Relaxed structures from a DFT study of the aqueous cleavage of the In-P bond of In(OH)2(H2O)-PH2 (a cluster model of InP) by water; 1 further explicit water, hydrolysis

They can include metastable forms and fragments. Learned potentials proposed many of the starting structures.

The products' complex (10 H, 1 In, 5 O and 1 P atoms, singlet), relaxed in B3LYP-D4 in a continuum of water:
17
pbc="F F F"
O 2.485 -1.817 -0.174
In 0.86 -0.678 0.392
O -1.022 -1.526 0.514
O 1.092 1.294 0.968
P -2.133 1.738 -1.424
O 1.255 -1.23 2.636
O 0.539 -0.199 -1.866
H 2.996 -2.06 0.613
H -1.476 -1.419 -0.336
H 0.633 1.86 0.329
H -0.223 0.42 -1.943
H -1.984 2.661 -0.359
H -2.869 2.604 -2.271
H -3.259 1.069 -0.882
H 1.177 -2.182 2.818
H 1.293 0.266 -2.265
H 0.636 -0.802 3.25

The reactants' complex (10 H, 1 In, 5 O and 1 P atoms, singlet), relaxed in B3LYP-D4 in a continuum of water:
17
pbc="F F F"
O -0.418 0.317 -1.52
In 0.58 0.202 0.334
O -1.32 -0.941 1.256
O -0.075 1.909 1.329
P 2.364 -1.435 1.002
O 2.239 1.685 -0.682
O -2.826 -0.576 -0.945
H -2.017 -0.886 0.547
H -1.13 -1.886 1.364
H -0.798 1.668 1.927
H -3.437 0.175 -0.909
H 2.624 -1.82 -0.343
H 1.443 -2.495 1.231
H 2.862 2.05 -0.033
H 1.828 2.461 -1.098
H 0.034 -0.229 -2.181
H -1.953 -0.199 -1.278
